[DD-RSH-CAM] Al7BN8 [#8], cerium at the boron position (CeB), ordered alloy: nearest-neighbor Ce-N distance (charge state +1) = 2.17 Å, off-centre displacement of the Ce atom at charge +1 = 0.15 Å, nearest-neighbor Ce-N distance (charge state 0) = 2.29 Å, off-centre displacement of the Ce atom at charge 0 = 0.12 Å, nearest-neighbor Ce-N distance (charge state -2) = 2.26 Å, off-centre displacement of the Ce atom at charge -2 = 0.11 Å
[DFT (r2SCAN)] BN [#216], cerium at the boron position (CeB): nearest-neighbor Ce-N distance (charge state 0) = 2.01 Å, off-centre displacement of the Ce atom at charge 0 = 0.01 Å